monoclinic NiP2, -1.5% (010) biaxial strain / GAM / calculated smallest direct gap: 0.648 eV [measured: unstrained NiP2 (monoclinic, C2/c): band gap = 0.5 eV (polycrystal, thermal gap, extrapolated to 0 K, resistivity versus temperature)]